First-principles data

Crystal & Functional & Remark & Result \\
\hline
Au(111) on LiGaO2(010) (β-NaFeO2 structure) & r²SCAN+rVV10 & - & interlayer distance at the interface 2.23 Å \\
Hf$_{2}$Te(001) (C2/m)/AuI(001) (P4$_{2}$/ncm) & r²SCAN+rVV10 & - & minimum distance across the interface d$_{min}$ 2.80 Å; dipole potential step across the interface -0.998 eV \\
Ca(111) (Fm$\bar{3}$m)/La$_{2}$O$_{2}$S(0001) (P$\bar{3}$m1), fit 2 & r²SCAN+rVV10 & this method failed a lab check: work of separation & interface separation energy 1.18 J/m² \\
Cu(111) (Fm$\bar{3}$m)/Pd(111) (Fm$\bar{3}$m), fit 2 & r²SCAN+rVV10 & - & interface separation energy 3.80 J/m²; minimum distance across the interface d$_{min}$ 2.42 Å; contact potential across the interface -0.251 eV \\
BaS(100) (Fm$\bar{3}$m)/Si(110) (Fd$\bar{3}$m), fit 4 & r²SCAN+rVV10 & - & interface separation energy 0.566 J/m²; minimum distance across the interface d$_{min}$ 2.28 Å; dipole potential step across the interface -2.86 eV \\
BiOCl(001) with a Sb(0001) overlayer & r²SCAN+rVV10 & this method failed a lab check: a work of adhesion's change between two substrates & work of interfacial separation per unit area 0.270 J/m² \\
Pt(100) (Fm$\bar{3}$m)/Sr$_{2}$Sn(001) (Pnma) interface & r²SCAN+rVV10 with HSE06 band edges & this method failed a lab check: a barrier's change between two metals on one substrate & φ$_{Bn}$ 0.582 eV; φ$_{Bp}$ -0.0545 eV \\
Ge$_{2}$Sb$_{2}$Te$_{5}$(0001) (P$\bar{3}$m1) covered by HfO$_{2}$(010) (Pbca) & r²SCAN+rVV10 with HSE06 band edges & - & valence-band edge of HfO$_{2}$ above that of Ge$_{2}$Sb$_{2}$Te$_{5}$ -3.45 eV; conduction-band edge of HfO$_{2}$ above that of Ge$_{2}$Sb$_{2}$Te$_{5}$ 2.23 eV \\
LuS(100) (Fm$\bar{3}$m)/CuAl$_{2}$(211) (I4/mcm), fit 3 & r²SCAN+rVV10 & - & interface separation energy 1.59 J/m²; minimum distance across the interface d$_{min}$ 2.39 Å; contact potential across the interface -1.85 eV \\
monolayer GeBi$_{2}$Te$_{4}$ stacked on monolayer HfNI & r²SCAN+rVV10 with HSE06 band edges & - & conduction-band edge of GeBi$_{2}$Te$_{4}$ above that of HfNI -0.789 eV \\
monolayer PtS$_{2}$ stacked on monolayer PdSe$_{2}$ & r²SCAN+rVV10 with HSE06 band edges & this method failed a lab check: barrier for holes & valence-band edge of PdSe$_{2}$ above that of PtS$_{2}$ 0.819 eV \\
interface of LaAl$_{x}$Sc$_{1-x}$O$_{3}$ (x = 0.75) with Ba$_{x}$Sr$_{1-x}$TiO$_{3}$ (x = 0.5), coherently strained to (001)-oriented SrTiO$_{3}$ & a dielectric-dependent hybrid + spin-orbit coupling & - & valence-band edge of LaAl$_{0.75}$Sc$_{0.25}$O$_{3}$ above that of Ba$_{0.5}$Sr$_{0.5}$TiO$_{3}$ -0.278 eV; theoretical energy gap of LaAl$_{0.75}$Sc$_{0.25}$O$_{3}$ 6.11 eV; theoretical energy gap of Ba$_{0.5}$Sr$_{0.5}$TiO$_{3}$ 3.30 eV \\